{"formula": "c-BN", "case": "N-site S, charge state +1, free-carrier scattering neglected", "xc": "r²SCAN + T-matrix and Boltzmann transport", "remark": "this method missed its lab check on dopants that give free carriers; the defect's scattering is probably a little low", "defect concentration for a 10% reduction in lattice thermal conductivity at room temperature [cm⁻³]": 1.2e+19, "defect concentration for a 50% reduction in lattice thermal conductivity at room temperature [cm⁻³]": 2.3e+20}
{"formula": "gaseous SnCl2I", "case": "name: dichloroiodotin", "xc": "binary-encounter-Bethe (BEB) theory on Hartree-Fock orbitals with an ωB97M-V threshold", "remark": "not checked against measurements", "total electron-impact ionization cross section Q_ion(70 eV) [Å²]": 14.5, "total electron-impact ionization cross section Q_ion(100 eV) [Å²]": 13.5, "total electron-impact ionization cross section Q_ion(200 eV) [Å²]": 10.1, "total electron-impact ionization cross section Q_ion(500 eV) [Å²]": 5.61, "total electron-impact ionization cross section Q_ion(1000 eV) [Å²]": 3.32}
{"formula": "zincblende InAs", "sg": "F-43m", "case": "As-site Se, charge state +1, free-carrier scattering neglected", "xc": "r²SCAN + T-matrix and Boltzmann transport", "remark": "this method missed its lab check on dopants that give free carriers; the defect's scattering is probably a little low; the host's gap nearly or wholly closes in this functional", "defect concentration for a 10% reduction in lattice thermal conductivity at room temperature [cm⁻³]": 6.6e+19}
{"formula": "gas-phase dissociation CF2=CFCH=CH2⁻ → CH2CHCFCF + F⁻", "case": "parent molecule: 1,1,2-trifluoro-1,3-butadiene", "xc": "ωB97M-V//ωB97X-D3(BJ)", "remark": "not checked against measurements", "dissociation energy D_0 [eV]": 2.25}